Within LDA, AlCsSi (space group No. 194) is found to have a G_Hill of 22.98 GPa, a polycrystalline Young's modulus (Hill) of 56.59 GPa, a C11 of 96.10 GPa, a C12 of 32.71 GPa, a C13 of 6.35 GPa and a C33 of 54.43 GPa.

Within PBEsol, Al2AgO3Cl (space group No. 8) is found to have a G_Hill of 18.57 GPa, a polycrystalline Young's modulus (Hill) of 51.22 GPa, a ν_H of 0.379, a longitudinal sound velocity v_l (polycrystalline) of 4.866 km/s and a polycrystalline shear wave velocity of 2.146 km/s.

Within MACE-MPA-0 (machine-learned potential), Zr3ScGe2 (space group No. 115) is found to have a G_Hill of 61.06 GPa, a polycrystalline Young's modulus (Hill) of 151.3 GPa, a C11 of 144.6 GPa, a C12 of 76.86 GPa, a C13 of 58.26 GPa and a C33 of 194.9 GPa.

Within SevenNet-l3i5 (machine-learned potential), PtCaN (space group No. 131) is found to have a G_Hill of 40.40 GPa, a polycrystalline Young's modulus (Hill) of 106.0 GPa, a C11 of 277.4 GPa, a C12 of 69.77 GPa, a C13 of 50.83 GPa and a C33 of 85.58 GPa.

Within MACE-MPA-0 (machine-learned potential), Ga2InRu6Hf3 (space group No. 71) is found to have a G_Hill of 102.0 GPa, a polycrystalline Young's modulus (Hill) of 261.9 GPa, a maximum phonon frequency at Γ (simulation cell) of 223.0 cm⁻¹, an enthalpy of mixing ΔH_mix from the Fm-3m end members HfRu2In and HfRu2Ga of 9.929 meV per atom, a ν_H of 0.284 and a longitudinal sound velocity v_l (polycrystalline) of 5.268 km/s.

Within SevenNet-0 (machine-learned potential), PbHf2N (space group No. 194) is found to have a G_Hill of 40.87 GPa, a polycrystalline Young's modulus (Hill) of 112.1 GPa, a C11 of 238.0 GPa, a C12 of 120.5 GPa, a C13 of 116.9 GPa and a C33 of 156.4 GPa.

Within PET-OMat-S+D3(BJ) (machine-learned potential), ScInAl2N4 (space group R-3m) is found to have a G_Hill of 145.8 GPa, a polycrystalline Young's modulus (Hill) of 355.6 GPa, a C11 of 434.4 GPa, a C12 of 134.7 GPa, a C13 of 76.49 GPa and a C33 of 456.8 GPa.

Within PBEsol, Ca2SrBa3F6 (space group No. 12) is found to have a G_Hill of 17.16 GPa, a polycrystalline Young's modulus (Hill) of 44.99 GPa, a maximum phonon frequency at Γ (simulation cell) of 299.9 cm⁻¹, an enthalpy of mixing ΔH_mix from the R-3m end members BaCaF2 and BaSrF2 of 1.966 meV per atom, a ν_H of 0.311 and a longitudinal sound velocity v_l (polycrystalline) of 4.130 km/s.